RPBE predicts that palladium interfacial diffusion at the coincidence-lattice interface of Cu(111) against N-terminated WC-type TaN(0001) (coincidence-site match of 4:3 surface cells, θ = 30°, TaN strain -0.6%, -0.6%) (remark: the same calculation in r2SCAN missed its lab check; an idealized interface) has a vacancy-mediated migration barrier of substitutional Pd on Cu sites along [-101], as an Pd–vacancy pair of 0.84 eV and a vacancy-mediated migration barrier of substitutional Pd on Cu sites along [1-21], as an Pd–vacancy pair of 0.84 eV.
G0W0@ωB97X-D3(BJ)//ωB97X-D3(BJ) gives gaseous SiCl3(NCO) (name: trichloro(isocyanato)silane) (remark: not checked against measurements) a binding energy of occupied level 10, counted from the highest, with levels of like energy grouped of 20.8 eV, a binding energy of occupied level 11, counted from the highest, with levels of like energy grouped of 25.9 eV, a binding energy of occupied level 12, counted from the highest, with levels of like energy grouped of 26.8 eV, a binding energy of occupied level 13, counted from the highest, with levels of like energy grouped of 29.9 eV and a binding energy of occupied level 14, counted from the highest, with levels of like energy grouped of 34.9 eV.
PBE0-D3(BJ) on r2SCAN+rVV10 geometries gives the reaction S-S + HCl → S-Cl + H-S of one molecule with one S-S bond in GeS₂ in the amorphous state (at one 2.06 Å bond picked for a low product, with the attacked S bonded to 1 S and 1 Ge, and the leaving S to 1 S and 1 Ge at an angle of 114° to the bond) (remark: barely checked against measurements; a learned potential made the glass; probably about 0.2 eV too low, to judge by coupled cluster on molecules) a transition state energy ETS (referenced to the free gas and pristine glass) of 1.78 eV and a barrier to reaction from the molecule's energetically most favourable state beside the bond of 2.25 eV.
hybrid DFT (HSE06) gives a substitutional S dopant (S_{C}) in diamond (carbon) (spin magnetic moments of 0 and 1 μB in charge states +2 and +1, respectively) a ΔQ in the one-dimensional configuration coordinate diagram (+2/+1) of 0.95 amu^½ Å and a largest atomic displacement between the +2 and +1 charge states of 0.15 Å.